Simulation summary

Task: estimate the HSE06 ΔSCF on r2SCAN geometries result for a Zn atom (with a share of the trapped electrons; neighbours O at 1.92, 1.98 and 2.10 Å; nearest metal Zn at 2.39 Å; 1.83 Å from the defect) at an O vacancy (charge 0; the missing O was bonded to 1 In and 3 Zn; nearest metals Zn at 1.7 Å, Zn at 1.8 Å, In at 2.2 Å, Zn at 2.7 Å and In at 3.0 Å) in amorphous indium-zinc oxide (1:2 In:Zn) (remark: not checked against measurements; a learned potential made the glass; it may ionize in a larger cell; includes a lasting rearrangement of the glass).
Answer: zinc 2p core-level binding energy minus its mean value in the film without defects -0.27 eV

Q: What does DFT (r2SCAN) give for the 90 O atoms in amorphous In-Ga-Zn oxide (In:Ga:Zn = 1:1:2) (defect-free, quenched sample 8) (remark: such values missed their lab check; a learned potential made the glass)?
A: The mean absolute ¹⁷O NQCC (C_Q) over all O nuclei is 3.49 MHz, the mean absolute value of C_Q (e²qQ/h) for ¹⁷O at the 39 sites bound to 3 metal centres is 4.59 MHz and the mean absolute value of C_Q (e²qQ/h) for ¹⁷O at the 51 sites bound to 4 metal centres is 2.65 MHz.

Q: What does DFT (r2SCAN) give for a free-standing (101) nanofilm (thickness 1.12 nm) of tetragonal copper dialuminide (space group #140) (slab of 18 atomic layers cleaved to leave Al 0.34 Å above the underlying Cu plane on each face, upper face carrying an ordered array of 4.3 Cl adatoms per nm²)?
A: The DOS at E$_{F}$ per conductor atom is 0.278 states/(eV atom).

Q: What does r2SCAN on HSE06 geometries give for the F$_{O}$-Hf$_{Ge}$ complex in α-quartz germania (space group #152) (charge state 0, total spin 1/2, approximate point group C1) (remark: this charge is never the stable one)?
A: The total spin-up minus spin-down population of the F atoms is 0.11 electrons, the total spin-up minus spin-down population of the Ge atoms is 0.47 electrons, the total spin-up minus spin-down population of the Hf atoms is 0.04 electrons and the total spin-up minus spin-down population of the O atoms is 0.38 electrons.

Q: What does rev-vdW-DF2 give for the band of the antisymmetric La-O stretch of OH bonded to three La (mixed with the bend of OH bonded to three La; 2 modes per cell) at the reacting site after the step O-H* + MoO2Cl2 → O-MoO2Cl* + HCl on La$_{2}$O$_{3}$(0001) (hexagonal, hydroxylated, 10.0 OH/nm²) (1.2 nm² per periodic cell) (remark: such values missed their lab check in r2SCAN+rVV10; one of several forms of this termination; the product may have lower forms; less sure, as it couples to atoms that were held)?
A: The intensity-weighted ⟨ν̃_harm⟩ is 415 cm^-1.

Task: estimate the harmonic transition-state theory on optB88-vdW//rev-vdW-DF2 result for the reaction CH3OH* → CH3* + OH* on Ru(10-15) precovered with 2.2 tmm per nm² (1.35 nm² cell, tmm: trimethylenemethane) (remark: the same calculation in rev-vdW-DF2 missed its lab check on clean surfaces' barriers; the layer has a lower arrangement that the search missed; counts from the reactant's rearranged layer; the search may have missed a lower arrangement of the layer).
Answer: log10 of the reactive uptake coefficient at 300 °C, excluding site blocking by the layer -8.4

Q: What does HSE06 on r2SCAN geometries give for the O atom (of those within 4 Å) whose 1s level changes most at an O vacancy (charge 0) in amorphous indium-zinc oxide (1:1 In:Zn) (remark: such values missed their lab check; a learned potential made the glass; some sites may ionize in a larger cell; some sites aren't minima in HSE06; some sites include a lasting rearrangement of the glass)?
A: The mean magnitude of the ¹⁷O quadrupolar coupling constant C_Q over the 7 sites coordinated by 1 In and 3 Zn is 2.17 MHz.

Task: estimate the B2GP-PLYP-D3(BJ)//ωB97X-D3(BJ) result for the gas-phase dissociative electron attachment e⁻ + TaO(OH)(OtBu)2 → TaO(OH)(OtBu) + OtBu⁻ (remark: not checked against measurements).
Answer: reaction threshold energy from thermochemistry at 0 K 3.51 eV

Q: What does harmonic transition-state theory on r2SCAN+rVV10//rev-vdW-DF2 give for the elementary step cyclo[CH(SiCl$_{2}$)CHCHCHCH]* → cyclo[CH(SiCl)CHCHCHCH]* + Cl* on ScSi(010) (Sc/Si termination, lattice parameters c < a < b) (remark: the same calculation in rev-vdW-DF2 missed its lab check on barriers; the saddle is mainly another motion than the bond's breaking; further bonds break past the saddle)?
A: The lg(k$_{rev}$/s⁻¹) at 300 °C, site-normalised, unit coverages is 4.8.

Q: What does LAK ΔSCF on r2SCAN geometries give for a Zn atom (with a share of the trapped electrons; neighbours O at 1.96, 2.06 and 2.08 Å; nearest metal Zn at 2.62 Å; 1.84 Å from the defect) at an O vacancy holding one H (charge -1; as H on metal; the missing O was bonded to 1 In and 3 Zn; nearest metals In at 1.5 Å, Zn at 1.8 Å, Zn at 1.9 Å, Zn at 2.2 Å and In at 3.3 Å) in amorphous In-Zn oxide (In:Zn = 1:3) (remark: not checked against measurements; a learned potential made the glass; it may ionize in a larger cell; metals trap two of the electrons, and in HSE06 such forms are almost never as stable as charge +1; without the cell's charged background, about 0.2 eV higher per unit of positive charge)?
A: The zinc 2p core-level binding energy minus its mean value in the film without defects is 0.09 eV.

Q: What does optB88-vdW//rev-vdW-DF2 give for the elementary step N$_{2}$O* → N$_{2}$* + O* over Mo(110) in the presence of 1.7 adsorbed PhEt molecules per nm² (1.75 nm² cell, PhEt: ethylbenzene) (remark: the same calculation in rev-vdW-DF2 missed its lab check on clean surfaces' barriers; it may split as it lands; the layer rearranges into a higher form than its reference, and a lower one may exist; the search may have missed a lower arrangement of the layer; no saddle was found on the path)?
A: The barrier along the proposed path, relative to the adsorbed reactant is 0.13 eV.

Task: estimate the HSE06 on r2SCAN geometries result for an In atom (neighbours O at 2.07, 2.07, 2.11, 2.12 and 2.42 Å; nearest metal Ga at 3.16 Å; 4.35 Å from the defect) at an O vacancy with one H 2.4 Å away (charge 0; as H on metal; the missing O was bonded to 2 In and 1 Ga; the metals nearest to the vacant site are Ga at 1.7 Å, In at 2.0 Å, In at 2.6 Å, In at 3.1 Å and Ga at 3.5 Å) in amorphous indium-gallium oxide (1:2 In:Ga) (remark: a learned potential made the glass; this form is never the stable one in HSE06).
Answer: atomic s spin population ρ$_{s}$ in the PAW sphere 0.003 electrons, p contribution to the atom's net spin in its projector augmented-wave (PAW) sphere 0.001 electrons and n$_{d}$↑ − n$_{d}$↓ in the atom's PAW sphere 0.000 electrons

Task: estimate the ωB97M-V/SMD//B3LYP-D4 result for the aqueous SiH$_{2}$(GeH$_{3}$)-GeH$_{3}$ + F⁻ reaction (Si–Ge cleavage, SiGe cluster model) (2 extra explicit H2O, [etchant] = 1 M, associative pathway) (remark: this method missed its lab check; ωB97M-V's barriers for Ge and SiGe are far above those from measured etch rates).
Answer: largest free energy barrier at 25 °C measured from the reactants or any preceding minimum 63.2 kJ/mol, lg(k/s⁻¹) per bond from Eyring theory at 25 °C and c(etchant) = 1 mol/L 1.7 and decimal logarithm of the second-order Eyring rate coefficient per bond in dm³ mol⁻¹ s⁻¹ at 25 °C and infinite dilution 1.7

Q: What does hybrid DFT (HSE06) give for the V$_{O}$-V$_{O}$ complex in monoclinic IGZO (space group #10) (Ga and Zn ordered in rows, charge +1, spin 1/2, on the O site with 3 In and 1 Zn at a mean 2.12 Å and the O site with 3 In and 1 Zn at a mean 2.12 Å, about C2h symmetry, nucleus: O with 1 Zn at 1.98 Å and 3 In at 2.15 to 2.17 Å, 3.91 Å from the atom with the most spin, mean of 4 alike) (remark: this charge is never the stable one)?
A: The ¹⁷O isotropic hyperfine coupling constant is -9.66 MHz, the ¹⁷O anisotropic HFCC A$_{aniso}$ (A∥ = A$_{iso}$ + 2A_aniso) is -1.68 MHz, the atomic spin population (Voronoi partitioning) is 0.013 electrons, the s contribution to the site's PAW-sphere spin magnetisation is 0.001 electrons and the l = 1 component of the spin population in the atom's PAW sphere is 0.007 electrons.

Task: estimate the PW6B95-D3(BJ)//ωB97X-D3(BJ) result for the gas-phase abstraction SnCl2 + GeH3 → SnCl + GeH3Cl (remark: the same calculation in ωB97M-V missed its lab check on activation energies; the saddle lies below the separated products).
Answer: doublet TS enthalpy relative to isolated reactants (T = 298 K) -16.8 kJ/mol

Task: estimate the hybrid DFT (HSE06) result for complex of one oxygen vacancy and 2 fluorine atoms near the m-HfO$_{2}$(001)/a-SiO$_{2}$ interface (located in the monoclinic-phase HfO$_{2}$, 0.5 Å off interface #2) (remark: one site in one model).
Answer: total spin magnetization in charge state 0 0.00 μB

Q: What does r2SCAN+rVV10//rev-vdW-DF2 give for the reaction Si$_{2}$H$_{6}$* → 2 SiH$_{3}$* on Si-terminated NbSi$_{2}$(10-12) precovered with 9.1 Cl per nm² (slab cell with a surface area of 1.53 nm²) (remark: the same calculation in rev-vdW-DF2 missed its lab check on clean surfaces' barriers; the layer has a lower arrangement that the search missed; the surface itself rearranges; counts from the reactant's rearranged layer; the top may be too high, as its layer is in a higher form than the reactant's; the search may have missed a lower arrangement of the layer; may include a further rebuilding of the surface; getting through the layer probably has a higher barrier; only an estimate, as no saddle converged)?
A: The apparent activation barrier, referenced to the gas-phase reactant is 1.39 eV.

Q: What does r2SCAN on HSE06 geometries give for the Ga$_{In}$-N$_{O}$ complex in bixbyite indium(III) oxide (charge 0, spin 1/2, on the In site with 6 O at a mean 2.19 Å, about C1 symmetry, nucleus: O with 4 In at 2.15 to 2.22 Å, 2.88 Å from the atom with the most spin) (remark: in a test radical the isotropic part was over 25% off the all-electron value)?
A: The ¹⁷O isotropic hyperfine coupling constant is -9.10 MHz and the ¹⁷O anisotropic HFCC A$_{aniso}$ (A∥ = A$_{iso}$ + 2A_aniso) is -6.15 MHz.

Q: What does optB88-vdW//rev-vdW-DF2 give for the reaction Rh(Me-amd)(CO)2* → Rh(CH3NC(CH3)NCH2)(CO)2* + H* on Rh(111) precovered with 1.9 Me-amd per nm² (1.57 nm² cell, Me-amd: N,N'-dimethylacetamidinate) (remark: the same calculation in rev-vdW-DF2 missed its lab check on clean surfaces' barriers)?
A: The activation energy from the adsorbed reactant is 0.84 eV and the apparent activation barrier, referenced to the gas-phase reactant is -2.60 eV.

Q: What does r2SCAN+rVV10 give for the etch step H(g) → H (on the site's neighbour Ge), with the surface's Ge-Ge parted (the first reaction of H• near the Ge-Ge back bond of (*Ge)2(*GeBr)GeBr) on Ge(100)-(2×1), with one Br on each dimer atom (1.28 nm² cell) (remark: its k-points omit Γ, so the gap may be too wide)?
A: The HOMO level of the slab before the etch step (E$_{vac}$ = 0) is -6.04 eV and the slab conduction band minimum (CBM) including surface states, relative to vacuum, before reaction is -4.78 eV.

Task: estimate the DFT-PBEsol result for the band of the Si-O stretch of OH bonded to Ru and Si (one mode per cell) at the reacting site after the step O-H* + Ru(EtCp)(dmpd) → O-Ru(EtCp)* + Hdmpd (dmpd = 2,4-dimethylpentadienyl) on α-cristobalite SiO2(101) with 4.9 single silanols per nm² (1.6 nm² cell) (remark: not checked against measurements; the product may have lower forms).
Answer: integrated IR absorption intensity per cell, polarised along the surface normal 23 km/mol

Q: What does DFT (r2SCAN) give for Al on Zr's site in HfZrO4 (space group Pc) (net spin 2 μB at charge +1 and 1 μB at charge 0) (remark: the same atoms are lower as another defect; one charge would lose its carrier to a band; the host also self-traps holes; from an extrapolated curve; such barriers missed their lab check, and real ones can be far lower)?
A: The classical hole-capture energy barrier from the crossing of the configuration-coordinate curves, initial charge 0 is 0.25 eV and the Marcus hole-capture barrier, q = 0 is 0.27 eV.

Q: What does HSE06 ΔSCF on r2SCAN+rVV10 geometries give for an F atom (in F4Mo; bonded to Mo; F-Mo 1.91 Å) of reacted MoF6 (split into F4MoO (with O from the slab, on O and Ti) and 2 × F (on Ti)) on bare rutile TiO2(110) (coverage 0.87 per nm²) (remark: its lab check passed, but had no case like this; other products may be lower)?
A: The E$_{B}$(F 1s) (adsorbate-free surface E$_{vac}$ = 0, calibrated to one experimental line) is 688.94 eV.

Q: What does scalar-relativistic r2SCAN give for a single gas-phase pair of neutral Lu and Hg atoms (lowest-lying state found, rV(r)/(Z_1Z_2) in atomic units) (remark: not checked against measurements)?
A: The ratio of the interatomic potential to the unscreened nuclear Coulomb repulsion at 1.6 Å is 0.000476, the ratio of the interatomic potential to the unscreened nuclear Coulomb repulsion at 1.8 Å is 0.000248, the ratio of the interatomic potential to the unscreened nuclear Coulomb repulsion at 2 Å is 0.000123, the ratio of the interatomic potential to the unscreened nuclear Coulomb repulsion at 2.2 Å is 5.47e-05, the ratio of the interatomic potential to the unscreened nuclear Coulomb repulsion at 2.4 Å is 1.75e-05 and the ratio of the interatomic potential to the unscreened nuclear Coulomb repulsion at 2.6 Å is -1.93e-06.

Q: What does RPBE//rev-vdW-DF2 give for the dissociation of adsorbed Si$_{3}$H$_{8}$ into adsorbed SiH$_{3}$SiHSiH$_{3}$ and H on Co/Si-terminated CoSi(100) at a preadsorbed Si coverage of 13.7 nm⁻² (slab cell with a surface area of 1.17 nm²) (remark: not checked against measurements)?
A: The ΔE$_{r}$ (each adsorbed species calculated separately) is -1.36 eV.

Task: estimate the r2SCAN+rVV10//rev-vdW-DF2 result for H$_{2}$O* decomposition to OH* and H* on the (111) face of iridium carrying 3.1 acetylacetonate groups per square nanometer (1.61 nm² cell, acac: acetylacetonate) (remark: the same calculation in rev-vdW-DF2 missed its lab check on clean surfaces' barriers; the layer rearranges into a lower form than its reference; the layer has a lower arrangement that the search missed; the barrier may be too high, as the path starts above the reactants' lowest state; counts from the reactant's rearranged layer; the top may be too high, as its layer is in a higher form than the reactant's; the search may have missed a lower arrangement of the layer).
Answer: activation energy from the adsorbed reactant 1.07 eV

Q: What does r2SCAN+rVV10 give for the reaction O-H* + O-Mg(C5H5)* → (O)2Mg* + CpH (later ligand exchange; following O-H* + MgCp2 → O-Mg(C5H5)* + CpH; the grafted Mg is bonded to two O and one OH of the surface) on hydroxylated monoclinic HfO2(-111), with 2.3 terminal OH and 2.3 bridging OH per nm² (1.31 nm² cell)?
A: The ZPE correction to the forward activation energy is -0.07 eV and the zero-point energy correction to ΔE, products separated is -0.01 eV.

Task: estimate the hybrid DFT (HSE06) result for Sr$_{Al}$ in w-aluminum nitride (charge +2, spin 3/2, about Cs symmetry, nucleus: Al with 4 N at 1.85 to 1.94 Å, 1.94 Å from the atom with the most spin, mean of 2 alike) (remark: the ground state is unsure; the isotropic part lacks core polarization).
Answer: ²⁷Al principal hyperfine constant A$_{ii}$ (smallest in magnitude) -6.28 MHz, intermediate-magnitude principal value of the ²⁷Al hyperfine tensor -7.05 MHz and largest-magnitude principal component of A(²⁷Al) -7.22 MHz

Q: What does DFT (r2SCAN) give for holmium-doped HfO$_{2}$ in the polar Pca2_1 phase, Ho on 6.25% of cation sites with compensating V_O on 1.56% of O sites (zero external stress, single Hf$_{30}$Ho$_{2}$O$_{63}$ SQS cell, concerted ferroelectric switching via tetragonal geometry) (remark: not checked against measurements; the tetragonal structure is distorted)?
A: The transition-state energy for polarization switching, relative to the initial polar state is 66.3 meV per formula unit, the relative energy of the reversed state (initial state = 0, dopants not redistributed) is 17.2 meV per formula unit and the switched charge density along c divided by two (P$_{s}$) is 47.6 μC/cm2.

Q: What does DD-PBE0 on HSE06 geometries give for Mg on Zr's site next to Ta on Zr's site in monoclinic ZrO2 (space group P21/c) (charge -2, spin 1/2, about C1 symmetry, nucleus: Zr with 7 O at 1.98 to 2.37 Å, 3.87 Å from the atom with the most spin)?
A: The atomic spin population (Voronoi partitioning) is 0.033 electrons.

Q: What does DFT (LDA) give for monolayer TaOF$_{2}$ in the NbOI$_{2}$ structure (relaxed from a polar initial structure) (remark: not checked against measurements; rough, as the gap is nearly or fully closed; it has no polar well)?
A: The calculated energy band gap is 0.09 eV.

Q: What does G₀W₀@r2SCAN + r2SCAN relaxation energies give for C on Al's site in luzonite Ga3AlAs4 (space group P-43m) (an ordered alloy) (remark: a charge may not be stable; not converged with the cell's size; not checked against measurements)?
A: The donor level (+1/0) above E$_{v}$ is 1.35 eV and the acceptor level (0/−1) above E$_{v}$ is 1.38 eV.